Calculated properties

Crystal	Symmetry	Functional	Electron band mass [mₑ]
trigonal Li2SrTe2	P-3m1	r2SCAN meta-GGA	0.57
trigonal AlInO6W	P-31c	r2SCAN meta-GGA	1.03
Mg2ZrO4	Pbam	DFT (PBEsol)	1.09
tetragonal CuH4NS4W	I-4	r2SCAN+D3(BJ)	2.38